tetragonal Pt$_{4}$Rh (I4/m), (110)-oriented surface, 4.4 Å thick film / SevenNet-l3i5 (machine-learned potential) / E$_{surf}$ 1.68 J m-2